Computed values

According to transition-state theory on optB88-vdW//r2SCAN+rVV10, the reaction O-H* + MoO2Cl2 → O-MoO2Cl* + HCl at a full inhibitor layer of 2,2,6,6-tetramethyl-3,5-heptanedione (enol) (bound by Hthd + OH* → C11H19O2* + H2O; 1.4 per nm²), less one molecule per cell, on a-SiO$_2$ (4.1 OH/nm²) (1.45 nm² cell, gas at 10 Pa) (remark: not checked against measurements; one patch of a glass that a learned potential made; the slab has a lower form; with estimated vibrations) has a Arrhenius activation energy of the reaction from the adsorbed state (400 °C) of 0.57 eV, a log10 of the rate constant of the reaction from the adsorbed state in s⁻¹ (400 °C) of 8.9, a log10 of the reverse rate constant in s⁻¹ (400 °C) of 9.5, a Arrhenius activation energy of desorption of the gaseous product (400 °C) of 0.48 eV, a log10 of the rate constant of desorption of the gaseous product in s⁻¹ (400 °C) of 12.0 and a log10 of the reaction probability per collision (400 °C) of -1.7.
According to transition-state theory on optB88-vdW//r2SCAN+rVV10, the reaction NH2* + HexSH → C6H13S* + NH3 (HexSH = hexanethiol) on amorphous Si3N4 with 4.3 NH2 and 4.3 NH per nm² (1.16 nm² cell, gas at 10 Pa) (remark: r2SCAN+rVV10 missed its lab check on sticking probabilities; a higher saddle may lie on the way; its edge-sharing tetrahedra may be unusually reactive; one patch of a glass that a learned potential made; the slab has a lower form) has a Arrhenius activation energy of the reaction from the adsorbed state (250 °C) of 1.04 eV, a log10 of the rate constant of the reaction from the adsorbed state in s⁻¹ (250 °C) of 1.5, a log10 of the reverse rate constant in s⁻¹ (250 °C) of 10.7 and a log10 of the reaction probability per collision (250 °C) of -7.4.